DFT results

| Compound | System | Functional | Remark | Result |
|---|---|---|---|---|
| hydroxylated monoclinic HfO2(001), with 7.6 bridging OH per nm² | band of the O-H stretch of OH bonded to two Hf (3 modes per cell) at the reacting site before the step O-H* + MoO2Cl2 → O-MoO2Cl* + HCl, 1.1 nm² cell | rev-vdW-DF2 | - | mean length of the stretching bonds 0.971 Å |
| α-cristobalite SiO<sub>2</sub>(101) slab bearing 4.9 single silanols (≡Si-OH) per square nanometer of surface | band of the O-H stretch of hydrogen-bonded OH bonded to Si (the higher in wavenumber of 2 such; one mode per cell) at the reacting site before the step In-O-H* + HfCl4 → In-O-HfCl3* + HCl (earlier: InMe3 binds at O-H and loses Me as CH4, then H2O replaces the grafted group's Me with OH, releasing CH4 (twice)), simulation cell of 1.6 nm² | r2SCAN+rVV10 | - | mean length of the stretching bonds 0.981 Å; Cartesian force constant between the bond's two atoms (along the bond) 40.6 eV/Å²; hydrogen-bond length from H to O 1.83 Å |
| β-phase Si<sub>3</sub>N<sub>4</sub> (0001) surface with areal densities of 6.0 NH<sub>2</sub>/nm² and 6.0 NH/nm² | band of the antisymmetric Si-Cl stretch of Cl bonded to Si (one mode per cell) at the reacting site after the step N-H* + SiHCl3 → N-SiHCl2* + HCl, simulation cell of 1.5 nm² | rev-vdW-DF2 | the product may have lower forms | mean length of the stretching bonds 2.075 Å |